## regular Ge–Ge bond near the Ge(001)/GeO₂ interface, 1.1 Å into the Ge from interface 1, total charge 0, reaction: Ge-Ge + H2O → Ge-OH + H-Ge
r2SCAN + transition-state theory with a kT/h prefactor results
remark: one path at one site in one model; an end point may not be fully relaxed; not checked against measurements
base-10 logarithm of the zero-point-corrected forward rate in s⁻¹ at 125 °C: -16.7
base-10 logarithm of the zero-point-corrected forward rate in s⁻¹ at 400 °C: -4.4
log10 of the ZPE-corrected reverse rate constant in s⁻¹ at 125 °C: 1.2
log10 of the ZPE-corrected reverse rate constant in s⁻¹ at 400 °C: 6.2

## Si(110)/SiO₂ system, Si dangling bond (backed by three Si, a centre of the Pb family) near the interface, 0.9 Å into the Si from interface 1, total charge 0, reaction: Si• + HF → Si-F + H
LC-ωPBE + transition-state theory with a kT/h prefactor results
remark: one path at one site in one model; the released atom ends up bonded, not free; not checked against measurements
base-10 logarithm of the zero-point-corrected forward rate in s⁻¹ at 125 °C: 0.6
base-10 logarithm of the zero-point-corrected forward rate in s⁻¹ at 400 °C: 5.9
log10 of the ZPE-corrected reverse rate constant in s⁻¹ at 125 °C: -2.3
log10 of the ZPE-corrected reverse rate constant in s⁻¹ at 400 °C: 4.2

## Si dangling bond (Ge, O, Si back bonds) near the interface in HfO₂/SiO₂/Si₀.₇₅Ge₀.₂₅(001) strained to match Si, 0.6 Å into the Si0.75Ge0.25 from interface 1, the upper (001) face of Si0.75Ge0.25 against SiO2, total charge 0, reaction: Si-H → bare Si + H in a nearby bond
HISS + transition-state theory with a kT/h prefactor results
remark: one path at one site in one model; the same calculation in HSE06 missed its lab check
base-10 logarithm of the zero-point-corrected forward rate in s⁻¹ at 125 °C: -30.1
base-10 logarithm of the zero-point-corrected forward rate in s⁻¹ at 400 °C: -12.3
log10 of the ZPE-corrected reverse rate constant in s⁻¹ at 125 °C: 1.6
log10 of the ZPE-corrected reverse rate constant in s⁻¹ at 400 °C: 6.5

## gallium dangling bond back-bonded to three nitrogen atoms near the interface of Si₃N₄ on polar GaN faces, 0.6 Å into the GaN from interface 1, the Ga face, (0001), of GaN against Si3N4, total charge 0, reaction: among the atoms of Ga-H + HF, a step that breaks Ga-H, Ga-F, Si-F and N-H and forms Ga-F and H-H
HISS + transition-state theory with a kT/h prefactor results
remark: one path at one site in one model; a more direct path may be much lower; not checked against measurements
base-10 logarithm of the zero-point-corrected forward rate in s⁻¹ at 125 °C: -6.3
base-10 logarithm of the zero-point-corrected forward rate in s⁻¹ at 400 °C: 1.8
log10 of the ZPE-corrected reverse rate constant in s⁻¹ at 125 °C: 0.2
log10 of the ZPE-corrected reverse rate constant in s⁻¹ at 400 °C: 5.6

## As dangling bond backed by one As atom, one Ga atom and one In atom near the Al₂O₃ interface with the As-terminated (001) face of In₀.₅Ga₀.₅As, 1.4 Å into the In0.5Ga0.5As from interface 2, the lower As-terminated (001) face of In0.5Ga0.5As against Al2O3, total charge +1, reaction: As-H + H in a bond of the channel → bare As + H2
HISS + transition-state theory with a kT/h prefactor results
remark: one path at one site in one model; the bonds that change differ from those named; an end point may not be fully relaxed; more than one step, with one saddle converged; the reactants have a lower arrangement; not checked against measurements
base-10 logarithm of the zero-point-corrected forward rate in s⁻¹ at 125 °C: -11.9
base-10 logarithm of the zero-point-corrected forward rate in s⁻¹ at 400 °C: -1.5

## V_O near the a-Al₂O₃/a-InGa₃Zn₂O₈ interface, 1.7 Å into the amorphous InGa3Zn2O8 from interface 2, total charge +2, reaction: H in the O vacancy + H on a nearby anion → the vacancy + H2
r2SCAN + transition-state theory with a kT/h prefactor results
remark: one path at one site in one model; may include a change elsewhere in the stack; the reactants have a lower arrangement; not checked against measurements
base-10 logarithm of the zero-point-corrected forward rate in s⁻¹ at 125 °C: 10.5
base-10 logarithm of the zero-point-corrected forward rate in s⁻¹ at 400 °C: 11.7

## Si•(Si₂Ge) dangling bond near the SiO₂/Si₀.₅Ge₀.₅(001) interface with the Si₀.₅Ge₀.₅ held to the Si in-plane lattice, 0.8 Å into the Si0.5Ge0.5 from interface 2, total charge 0, reaction: Si• + HF → Si-F + H
LC-ωPBE + transition-state theory with a kT/h prefactor results
remark: one path at one site in one model; the bonds that change differ from those named; the released atom ends up bonded, not free; not checked against measurements
base-10 logarithm of the zero-point-corrected forward rate in s⁻¹ at 125 °C: -2.1
base-10 logarithm of the zero-point-corrected forward rate in s⁻¹ at 400 °C: 4.3
log10 of the ZPE-corrected reverse rate constant in s⁻¹ at 125 °C: -10.8
log10 of the ZPE-corrected reverse rate constant in s⁻¹ at 400 °C: -0.9

## O vacancy near the amorphous-Al₂O₃/bixbyite-In₂O₃(001) interface, 0.0 Å into the amorphous Al2O3 from interface 2, total charge 0, reaction: the O vacancy + H2 → 2 H on its cations
r2SCAN + transition-state theory with a kT/h prefactor results
remark: one path at one site in one model; not checked against measurements
base-10 logarithm of the zero-point-corrected forward rate in s⁻¹ at 125 °C: 10.8
base-10 logarithm of the zero-point-corrected forward rate in s⁻¹ at 400 °C: 11.9
log10 of the ZPE-corrected reverse rate constant in s⁻¹ at 125 °C: 5.3
log10 of the ZPE-corrected reverse rate constant in s⁻¹ at 400 °C: 8.6

## Si dangling bond with three Si back-bonds in the near-interface region of Si(001) covered by HfSiO₄, 0.6 Å into the Si from interface 1, the upper (001) face of Si against HfSiO4, total charge 0, reaction: Si-H → bare Si + H in a nearby bond
RPBE + transition-state theory with a kT/h prefactor results
remark: one path at one site in one model; the same calculation in HSE06 missed its lab check
base-10 logarithm of the zero-point-corrected forward rate in s⁻¹ at 125 °C: -15.0
base-10 logarithm of the zero-point-corrected forward rate in s⁻¹ at 400 °C: -3.4
log10 of the ZPE-corrected reverse rate constant in s⁻¹ at 125 °C: 3.4
log10 of the ZPE-corrected reverse rate constant in s⁻¹ at 400 °C: 7.5

## Si dangling bond with three Si back-bonds in the near-interface region of Si(001) covered by Al₂O₃, 0.9 Å into the Si from interface 1, the upper (001) face of Si against Al2O3, total charge +1, reaction: Si-H + H on an anion → bare Si + H2
r2SCAN + transition-state theory with a kT/h prefactor results
remark: one path at one site in one model; the same calculation in HSE06 missed its lab check
base-10 logarithm of the zero-point-corrected forward rate in s⁻¹ at 125 °C: -8.1
base-10 logarithm of the zero-point-corrected forward rate in s⁻¹ at 400 °C: 0.7

## V_O near the a-Al₂O₃/a-InGaZnO₄ interface, 6.4 Å into the amorphous InGaZnO4 from interface 1, total charge +1, reaction: H in the O vacancy → the vacancy + H on a nearby anion
HISS + transition-state theory with a kT/h prefactor results
remark: one path at one site in one model; an end point may not be fully relaxed; may include a change elsewhere in the stack; the path dips below its start; not checked against measurements
base-10 logarithm of the zero-point-corrected forward rate in s⁻¹ at 125 °C: -1.6
base-10 logarithm of the zero-point-corrected forward rate in s⁻¹ at 400 °C: 4.6

## a regular O atom near the interface of amorphous HfO2 on amorphous In2O3, 0.0 Å into the amorphous HfO2 from interface 1, total charge +1, reaction: O-H → H on another O, sought towards the channel's middle
r2SCAN + transition-state theory with a kT/h prefactor results
remark: one path at one site in one model; may include a change elsewhere in the stack; not checked against measurements
base-10 logarithm of the zero-point-corrected forward rate in s⁻¹ at 125 °C: 10.7
base-10 logarithm of the zero-point-corrected forward rate in s⁻¹ at 400 °C: 11.8
log10 of the ZPE-corrected reverse rate constant in s⁻¹ at 125 °C: 3.7
log10 of the ZPE-corrected reverse rate constant in s⁻¹ at 400 °C: 7.7

## Si dangling bond with three Si back-bonds in the near-interface region of Si(001) covered by Si₂N₂O, 1.0 Å into the Si from interface 2, total charge 0, reaction: Si• + HF → Si-F + H
HISS + transition-state theory with a kT/h prefactor results
remark: one path at one site in one model; a route with other bond changes is lower; the released atom ends up bonded, not free; an end point may not be fully relaxed; not checked against measurements
base-10 logarithm of the zero-point-corrected forward rate in s⁻¹ at 125 °C: 0.1
base-10 logarithm of the zero-point-corrected forward rate in s⁻¹ at 400 °C: 5.6
log10 of the ZPE-corrected reverse rate constant in s⁻¹ at 125 °C: -7.8
log10 of the ZPE-corrected reverse rate constant in s⁻¹ at 400 °C: 0.9

## non-defect O atom near the interface of a-InGaZn₄O₇ with an a-Al₂O₃ overlayer, 0.1 Å into the amorphous Al2O3 from interface 1, total charge +1, reaction: O-H → H on another O, sought towards the channel's middle
HISS + transition-state theory with a kT/h prefactor results
remark: one path at one site in one model; not checked against measurements
base-10 logarithm of the zero-point-corrected forward rate in s⁻¹ at 125 °C: 9.7
base-10 logarithm of the zero-point-corrected forward rate in s⁻¹ at 400 °C: 11.2
log10 of the ZPE-corrected reverse rate constant in s⁻¹ at 125 °C: 9.7
log10 of the ZPE-corrected reverse rate constant in s⁻¹ at 400 °C: 11.2

## a Si dangling bond (backed by two Si and one O) near the interface of HfO2 on Si(001), 0.4 Å into the Si from interface 1, the upper (001) face of Si against HfO2, total charge 0, reaction: Si• + H2 → Si-H + H
HSE06 + transition-state theory with a kT/h prefactor results
remark: one path at one site in one model; the released atom ends up bonded, not free; an end point may not be fully relaxed; more than one step, with one saddle converged; this method missed its lab check
base-10 logarithm of the zero-point-corrected forward rate in s⁻¹ at 125 °C: 4.9
base-10 logarithm of the zero-point-corrected forward rate in s⁻¹ at 400 °C: 8.4

## carbon dangling bond (C on a top-layer Si site, with three C neighbors) near the interface between SiO₂ and the polar faces of 4H-SiC (model 4), 0.9 Å into the 4H-SiC from interface 1, the Si face, (0001), of 4H-SiC against SiO2, total charge 0, reaction: C• + H2S → C-SH + H
LC-ωPBE + transition-state theory with a kT/h prefactor results
remark: one path at one site in one model; the released atom ends up bonded, not free; not checked against measurements
base-10 logarithm of the zero-point-corrected forward rate in s⁻¹ at 125 °C: 3.1
base-10 logarithm of the zero-point-corrected forward rate in s⁻¹ at 400 °C: 7.3
log10 of the ZPE-corrected reverse rate constant in s⁻¹ at 125 °C: -17.2
log10 of the ZPE-corrected reverse rate constant in s⁻¹ at 400 °C: -4.7

## intact Hf–O bond near the amorphous HfO₂/amorphous InGaZn₄O₇ interface, 1.7 Å into the amorphous HfO2 from interface 2, total charge 0, reaction: among the atoms of Hf-O + HF, a step that breaks In-F, Zn-F, Hf-O, Hf-O and O-H and forms Zn-O, O-H, Hf-F and Hf-F
HISS + transition-state theory with a kT/h prefactor results
remark: one path at one site in one model; a more direct path may be much lower; not checked against measurements
base-10 logarithm of the zero-point-corrected forward rate in s⁻¹ at 125 °C: -15.3
base-10 logarithm of the zero-point-corrected forward rate in s⁻¹ at 400 °C: -3.6
log10 of the ZPE-corrected reverse rate constant in s⁻¹ at 125 °C: -1.9
log10 of the ZPE-corrected reverse rate constant in s⁻¹ at 400 °C: 4.4

## regular O atom near the interface of amorphous SiO2 on β-Ga2O3(-201), 3.1 Å into the amorphous SiO2 from interface 2, total charge +1, reaction: O-H → H on another O, sought towards the channel's middle
HISS + transition-state theory with a kT/h prefactor results
remark: one path at one site in one model; not checked against measurements
base-10 logarithm of the zero-point-corrected forward rate in s⁻¹ at 125 °C: 9.1
base-10 logarithm of the zero-point-corrected forward rate in s⁻¹ at 400 °C: 10.9
log10 of the ZPE-corrected reverse rate constant in s⁻¹ at 125 °C: 0.5
log10 of the ZPE-corrected reverse rate constant in s⁻¹ at 400 °C: 5.8

## regular Si-O bond near the interface of SiO2 on Si0.75Ge0.25(001) strained to Si, 0.6 Å into the Si0.75Ge0.25 from interface 1, total charge 0, reaction: Si-O + H2O → Si-OH + H-O
r2SCAN+rVV10 + transition-state theory with a kT/h prefactor results
remark: one path at one site in one model; not checked against measurements
base-10 logarithm of the zero-point-corrected forward rate in s⁻¹ at 125 °C: -6.0
base-10 logarithm of the zero-point-corrected forward rate in s⁻¹ at 400 °C: 2.0

## non-defect O atom near the interface of a-In₃GaZn₂O₈ with an a-HfO₂ overlayer, 3.4 Å into the amorphous HfO2 from interface 1, total charge +1, reaction: among the atoms of O-H, a step that breaks O-H and forms Zn-O and O-H
HISS + transition-state theory with a kT/h prefactor results
remark: one path at one site in one model; a more direct path may be much lower; not checked against measurements
base-10 logarithm of the zero-point-corrected forward rate in s⁻¹ at 125 °C: -5.2
base-10 logarithm of the zero-point-corrected forward rate in s⁻¹ at 400 °C: 2.4
log10 of the ZPE-corrected reverse rate constant in s⁻¹ at 125 °C: -5.1
log10 of the ZPE-corrected reverse rate constant in s⁻¹ at 400 °C: 2.5

## N DB with three Ga back bonds near the Al₂O₃/(0001) Al₀.₂₅Ga₀.₇₅N interface, 1.0 Å into the Al0.25Ga0.75N from interface 2, the N face, (000-1), of Al0.25Ga0.75N against Al2O3, total charge 0, reaction: N-H + H′2 → N-H′ + HH′
r2SCAN+rVV10 + transition-state theory with a kT/h prefactor results
remark: one path at one site in one model; not checked against measurements
base-10 logarithm of the zero-point-corrected forward rate in s⁻¹ at 125 °C: -10.3
base-10 logarithm of the zero-point-corrected forward rate in s⁻¹ at 400 °C: -0.6
log10 of the ZPE-corrected reverse rate constant in s⁻¹ at 125 °C: -10.3
log10 of the ZPE-corrected reverse rate constant in s⁻¹ at 400 °C: -0.6

## V_O near the a-HfO₂/a-SiO₂ interface, 0.3 Å into the amorphous HfO2 from interface 1, total charge +1, reaction: H in the O vacancy → the vacancy + H on a nearby anion
HISS + transition-state theory with a kT/h prefactor results
remark: one path at one site in one model; not checked against measurements
base-10 logarithm of the zero-point-corrected forward rate in s⁻¹ at 125 °C: -15.7
base-10 logarithm of the zero-point-corrected forward rate in s⁻¹ at 400 °C: -3.8

## non-defect O atom near the interface of a-InGaZnO₄ with an a-SiO₂ overlayer, 2.2 Å into the amorphous InGaZnO4 from interface 2, total charge +1, reaction: O-H → H on another O, sought towards the channel's middle
r2SCAN + transition-state theory with a kT/h prefactor results
remark: one path at one site in one model; not checked against measurements
base-10 logarithm of the zero-point-corrected forward rate in s⁻¹ at 125 °C: 6.5
base-10 logarithm of the zero-point-corrected forward rate in s⁻¹ at 400 °C: 9.3

## an O vacancy near the interface of Si4O5N2 on Si(001), 0.3 Å into the amorphous Si4O5N2 from interface 1, total charge 0, reaction: Si-Si + HCl → Si-Cl + H-Si
RPBE + transition-state theory with a kT/h prefactor results
remark: one path at one site in one model; not checked against measurements
base-10 logarithm of the zero-point-corrected forward rate in s⁻¹ at 125 °C: -10.4
base-10 logarithm of the zero-point-corrected forward rate in s⁻¹ at 400 °C: -0.6
log10 of the ZPE-corrected reverse rate constant in s⁻¹ at 125 °C: -4.1
log10 of the ZPE-corrected reverse rate constant in s⁻¹ at 400 °C: 3.1